With r2SCAN+rVV10, we obtain for a (100) slab of CsCuF<sub>3</sub> (space group P4/mbm) (6.4 Å film) a surface energy of 0.42 J/m².

With PET-OMAD-S (machine-learned potential), we obtain for a (001) slab of C<sub>3</sub>Nb<sub>2</sub>Zr<sub>2</sub> (space group C2/m) (10.7 Å film) a surface energy of 2.10 J/m².

Calculations on a (110) slab of SnTa<sub>2</sub> (space group I4/mmm) (10.0 Å film) with PBEsol yield a surface energy of 1.83 J/m².

With LDA, we obtain for a (110) slab of InV<sub>2</sub> (space group I4/mmm) (6.7 Å film) (remark: doubtful: it includes the strain energy of another functional's geometry) a surface energy of 2.11 J/m².

With HISS, we obtain for a (110) slab of C<sub>2</sub>CrTa (space group P4/mmm) (8.6 Å film) (remark: doubtful: it includes the strain energy of another functional's geometry) a surface energy of 2.23 J/m².

With GAM, we obtain for a (010) slab of Ag<sub>6</sub>Ga<sub>5</sub>Zn (space group C2/m) (13.1 Å film) (remark: doubtful: it includes the strain energy of another functional's geometry) a surface energy of 0.74 J/m².

Calculations on the (100) surface of Nb6WPd (space group I4/mmm) (9.2 Å film) with PBEsol yield a surface energy of 2.48 J/m².

Calculations on a (110) slab of chalcopyrite In<sub>0.5</sub>Ga<sub>0.5</sub>Sb (8.9 Å film) with HSE06 yield a surface energy of 0.46 J/m².